DFT results

crystal; symmetry; case; theory; electronic density of states near the Fermi level (within about 0.2 eV) [states/eV per atom]; elastic strain energy [meV/atom]; average of the two in-plane principal stresses (tension taken as positive) [GPa]
MoW3Nb4; Pm; -1.5% equibiaxial strain in (001); r2SCAN meta-GGA; 0.594; 6.170; -4.020